{"compound": "ordered In0.5Ga0.5Se", "space_group": "R3m", "system": "+3.6% [11-20] uniaxial strain", "method": "PBE+D3(BJ)", "remark": "doubtful: the gap is so narrow that the bands may be crossed or inverted", "calculated energy gap [eV]": 0.12}
{"compound": "HFeS2", "space_group": "Cmcm", "method": "PW91", "remark": "doubtful", "calculated energy gap [eV]": 0.00}
{"compound": "MoSeTe", "space_group": "P3m1", "system": "+0.75% biaxial strain parallel to (0001)", "method": "HSE06@PBE", "remark": "doubtful: the step to a band edge, which was taken from another method's bands, may not hold here", "calculated energy gap [eV]": 0.64}
{"compound": "ordered In0.75Ga0.25Se", "space_group": "P3m1", "system": "+2% biaxial strain parallel to (0001)", "method": "r2SCAN+D3(BJ)", "calculated energy gap [eV]": 0.36}
{"compound": "Ag2TeO3", "space_group": "C2/m", "system": "-2% [100] uniaxial strain", "method": "HSE06@PBE", "calculated energy gap [eV]": 2.50}
{"compound": "C2SiN4", "space_group": "Cc", "method": "AM05", "calculated energy gap [eV]": 1.50}
{"compound": "wurtzite Si0.5Ge0.5", "measured": "Si0.5Ge0.5 (alloy, amorphous): optical gap = 1.43 eV (film, hydrogenated a-Si,Ge:H, about 50 at.% Ge, magnetron sputtered, Tauc plot)", "method": "GW (G0W0@LDA)", "calculated energy gap [eV]": 0.83}
{"compound": "Cs2AgGaCl6", "space_group": "P-3m1", "system": "uniaxial strain ∥ [0001]: +2.4%, transverse dimensions constant", "method": "SCAN", "calculated energy gap [eV]": 2.80}
{"compound": "ordered ZnS0.5Se0.5", "space_group": "P3m1", "system": "+3% biaxial strain parallel to (0001)", "method": "GW (G0W0@PBEsol)", "calculated energy gap [eV]": 2.51}
{"compound": "BiInSe3", "system": "two-dimensional (2D) nanosheet, strained +1.6% along both in-plane axes", "method": "HSE06@PBE", "calculated energy gap [eV]": 1.54}
{"compound": "Zr2Ta3C5", "space_group": "C2/m", "system": "+2.25% biaxial strain parallel to (001)", "method": "PBE", "calculated energy gap [eV]": 0.00}
{"compound": "BaIn2Te4", "system": "two-dimensional (2D) nanosheet", "method": "PBE0@PBE", "calculated energy gap [eV]": 1.82}
{"compound": "InGa3TeSe3", "space_group": "P3m1", "system": "+3% biaxial strain parallel to (0001)", "method": "r²SCAN", "remark": "doubtful: the gap is so narrow that the bands may be crossed or inverted", "calculated energy gap [eV]": 0.09}
{"compound": "ScInGaN3", "space_group": "Imm2", "system": "-2.4% biaxial strain parallel to (001)", "method": "B3LYP", "calculated energy gap [eV]": 2.64}
{"compound": "ordered WSe1.5S0.5", "space_group": "Cm", "method": "r²SCAN", "calculated energy gap [eV]": 1.13}
{"compound": "NaLiNb2O6", "space_group": "R3", "system": "-3.6% biaxial strain parallel to (0001), zero out-of-plane strain", "method": "HSE06@PBE", "calculated energy gap [eV]": 5.22}